DFT results

| compound | symmetry | system | functional | result |
|---|---|---|---|---|
| GeSi3 | P-4m2 | P_i, atomically ordered alloy | r2SCAN | minimum P–Si interatomic distance in charge state +1 2.22 angstrom; minimum P–Si interatomic distance in charge state 0 2.17 angstrom; minimum P–Si interatomic distance in charge state -1 2.15 angstrom |
| Si2ON2 | Cmc21 | P_N | HSE06 | minimum P–Si interatomic distance in charge state +1 2.13 angstrom; phosphorus displacement from the lattice site in the +1 charge state 0.64 angstrom; minimum P–Si interatomic distance in charge state 0 2.12 angstrom; phosphorus displacement from the lattice site in the 0 charge state 0.94 angstrom; minimum P–Si interatomic distance in charge state -2 2.10 angstrom; phosphorus displacement from the lattice site in the -2 charge state 2.28 angstrom |
| β-Si3N4 | - | P_N, Wyckoff letter h, multiplicity 6, 3-fold coordinated by Si, mean bond length 1.74 Å | r2SCAN | minimum P–Si interatomic distance in charge state -2 2.11 angstrom; phosphorus displacement from the lattice site in the -2 charge state 0.76 angstrom |